Calculated properties

Ba2PCl [R-3m] was studied in a thermal average over PBEsol's bands (fitted to HSE06's), where its electrons' conductivity mass equals 0.50 mₑ.